| Compound | System | Theory | Remark | Result |
|---|---|---|---|---|
| (0001) plane of graphite | one impact of a neutral 5 eV Ar atom, incident at 45° from the normal, on a line that passes 1.90 Å from C at the top and 1.47 Å from C at the top, slab at 0 K, depths below the host's highest atom, negative above it | r²SCAN molecular dynamics | one trajectory, not a mean | nearest-neighbor distance of the projectile at t = 1.3 fs 3.49 angstrom; nearest-neighbor distance of the projectile at t = 15.6 fs 2.93 angstrom; nearest-neighbor distance of the projectile at t = 28.6 fs 2.55 angstrom; nearest-neighbor distance of the projectile at t = 44.2 fs 2.45 angstrom; nearest-neighbor distance of the projectile at t = 49.4 fs 2.46 angstrom; nearest-neighbor distance of the projectile at t = 62.4 fs 2.51 angstrom |
| interstitial F at the Σ3 (112)[1-10] symmetric tilt grain boundary in CsCl-type IrAl | one solute atom per 0.88 nm² | RPBE | not checked against measurements | Rice-Wang change in cleavage work per impurity atom (negative when embrittling), impurity at its minimum-energy site on either cleaved surface -3.79 eV |